First-principles data

At the GFN1-xTB (tight binding) level, tetragonal Ag2CdI4 (I-42m) (+2.4% biaxial strain in the (100) plane) shows an energy relative to the unstrained cell of 1.885 meV/atom and a mean in-plane stress, positive in tension of 0.325 GPa.